compound & symmetry & method & field gradient Vzz (Nb) [×10²¹ V/m²] & field gradient's asymmetry (Nb) & quadrupole coupling size (Nb) [MHz] & highest NQR line (Nb) [MHz] \\
\hline
Cs$_{12}$NbIn$_6$As$_9$ & P$\bar{1}$ & r2SCAN+rVV10 & -2.35 & 0.38 & 18.2 & 3.00 \\